Q: What does r²SCAN give for CaY₂Ni (P4/mmm, tetragonal)?
A: The magnetization M is 0.0 Bohr magnetons per atom.

Q: What does r2SCAN+rVV10 give for RbK₂Np₃S₈ (Cm, monoclinic)?
A: The magnetization M is 0.6 Bohr magnetons per atom.

Q: What does r²SCAN give for YbRu₄B₄ (I4₁/acd, tetragonal)?
A: The magnetization M is 0.0 Bohr magnetons per atom.

Q: What does r²SCAN give for Ce3NiPt2Pb2Sn (Amm2)?
A: The magnetization M is 0.3 Bohr magnetons per atom.

Task: estimate the r²SCAN result for Fe₂CoPt₆ (Fmmm, orthorhombic).
Answer: magnetization M 1.2 Bohr magnetons per atom

Q: What does r²SCAN give for YTaSn (P4/nmm)?
A: The magnetization M is 0.2 Bohr magnetons per atom.

Q: What does r2SCAN+rVV10 give for NaScBr₃ (P1̄, triclinic)?
A: The magnetization M is 0.0 Bohr magnetons per atom.

Task: estimate the r2SCAN+U result for MgNi₄CoO₈ (P1̄, triclinic).
Answer: magnetization M 0.1 Bohr magnetons per atom

Task: estimate the r²SCAN result for Na₂FeIO₆ (P2₁/c, monoclinic).
Answer: magnetization M 0.0 Bohr magnetons per atom

Task: estimate the r²SCAN result for Ca2Co2Sn2C (C2/m).
Answer: magnetization M 0.0 Bohr magnetons per atom

Q: What does r2SCAN+U give for Rb₂CrF₆ (Fm3̄m, cubic)?
A: The magnetization M is 0.2 Bohr magnetons per atom.

Task: estimate the r2SCAN+U result for Mn₅Fe₄O₁₂ (P1̄, triclinic).
Answer: magnetization M 0.1 Bohr magnetons per atom

Task: estimate the r²SCAN result for π-Cr₃Ni₂N.
Answer: magnetization M 0.0 Bohr magnetons per atom

Task: estimate the r2SCAN+U result for MnIn₂O₅ (Pnma, orthorhombic).
Answer: magnetization M 0.0 Bohr magnetons per atom

Q: What does r²SCAN give for Hf5Fe4Ru (P4/mmm)?
A: The magnetization M is 0.0 Bohr magnetons per atom.

Task: estimate the r²SCAN result for Ca₃MoN₃ (Cmcm, orthorhombic).
Answer: magnetization M 0.0 Bohr magnetons per atom

Q: What does r²SCAN give for Zn₃Ga₂Cr₁₂Se₂₄ (I4̄m2, tetragonal)?
A: The magnetization M is 0.9 Bohr magnetons per atom.

Q: What does r²SCAN give for Hf₂Co₇ (Fmmm, orthorhombic)?
A: The magnetization M is 1.1 Bohr magnetons per atom.

Q: What does r²SCAN give for Ba₃V₂O₃S₄ (P6₃, hexagonal)?
A: The magnetization M is 0.2 Bohr magnetons per atom.

Task: estimate the r²SCAN result for Ba₅Ni (Cm, monoclinic).
Answer: magnetization M 0.0 Bohr magnetons per atom

Task: estimate the r²SCAN result for TiVP₂ (P3̄m1, trigonal).
Answer: magnetization M 0.0 Bohr magnetons per atom

Q: What does r2SCAN+rVV10 give for Y8IrS3 (P63mc)?
A: The magnetization M is 0.1 Bohr magnetons per atom.

Q: What does r²SCAN give for BaCrPu₂N₄ (Cmcm, orthorhombic)?
A: The magnetization M is 1.5 Bohr magnetons per atom.

Q: What does r²SCAN give for Fe₃Ni (I4/mmm, tetragonal)?
A: The magnetization M is 2.3 Bohr magnetons per atom.